First-principles data

Calculations on substitutional phosphorus on the germanium site in post-perovskite MgGeO3 (1 out of 6) with r2SCAN yield a unit-cell edge length a of 2.838 Å, a lattice parameter b of 9.387 Å, a lattice constant c of 6.938 Å, a doped-site bond distance d_avg, averaged over the 6 nearest neighbours of 1.745 Å and a change in cell volume per atom of 1.579 %.
With optB88-vdW, we obtain for PtPd3Bi8 (space group R-3) a density of states within about 0.4 eV of the Fermi energy of 0.443 states/eV per atom.
With r2SCAN, we obtain for Na2MnBr2Cl2 (space group Pmm2) (remark: doubtful) a hole effective mass mh* harmonically averaged over directions of 1.960 mₑ.
With r2SCAN, we obtain for Mg3WN3 (space group Cmcm) a unit-cell edge length a of 8.423 Å, a lattice parameter b of 8.619 Å, a lattice constant c of 4.428 Å, a volumetric mass density of 6.174 g/cm3, a mean nearest-neighbour distance of 2.031 Å and a shortest interatomic distance of 1.950 Å.
With HSE06, we obtain for substitutional molybdenum on the cadmium site in stannite Cu2CdGeTe4 (1 out of 5) a highest spin moment of any atom of 1.452 μ_B.
Calculations on a (10-10)-oriented ScIrGa surface (space group P-62m) (thickness t = 12.1 Å) with HSE06 yield a density of states within about 0.2 eV of the Fermi energy of 0.557 states/eV per atom.
Calculations on substitutional phosphorus on the boron site in LaRu2In2B (space group P4/mmm) (1 out of 4) with r2SCAN yield a unit-cell edge length a of 4.338 Å, a lattice constant c of 6.110 Å, a doped-site bond distance d_avg, averaged over the 4 nearest neighbours of 2.249 Å and a change in cell volume per atom of 2.327 %.
With MACE-MPA-0 (machine-learned potential), we obtain for substitutional nickel on the copper site in MgPtCuIn (space group F-43m) (1 out of 8) a ΔE_sub of -0.1 eV.
Calculations on substitutional silver on the thallium site in Hf2TlC (space group P63/mmc) (1 out of 8) with rMS-RPBEl (remark: doubtful: it includes the strain energy of another functional's geometry) yield a ΔE_sub of 0.9 eV.
With PET-OMat-S (machine-learned potential), we obtain for FeCoPt3Ni4 (space group Cm) a vt (polycrystal) of 2.542 km s⁻¹ and a Debye temperature from elastic constants of 358.9 K.
Calculations on substitutional vanadium on the chromium site in TaWCr2 (space group Fm-3m) (1 out of 16) with r2SCAN yield a density of states within about 0.4 eV of the Fermi energy of 0.618 states/eV per atom.
With PBEsol, we obtain for substitutional niobium on the tantalum site (site 2 of 3) in Ta5Rh (space group P4/mmm) (1 out of 20) a ΔE_sub of 0.1 eV.